Computed values

Sr<sub>3</sub>Sn<sub>2</sub>O<sub>7</sub> in Cmmm (using the Ba<sub>3</sub>Sn<sub>2</sub>O<sub>7</sub> cell parameters) was studied in GGA-PBEsol (remark: without LO-TO splitting), where its highest Γ-point phonon frequency equals 695 cm^-1.
VMo2W3 in P4/mmm was studied in r²SCAN (remark: without LO-TO splitting), where its highest Γ-point phonon frequency equals 325 cm^-1.
Within DFT-LDA, hcp Au in P63/mmc (remark: without LO-TO splitting) is found to have a highest Γ-point phonon frequency of 152 cm^-1.
Within HSE, Nb<sub>3</sub>CrMo<sub>4</sub> in P4/mmm (using the Nb<sub>3</sub>TiMo<sub>4</sub> cell parameters) (remark: without LO-TO splitting) is found to have a highest Γ-point phonon frequency of 319 cm^-1.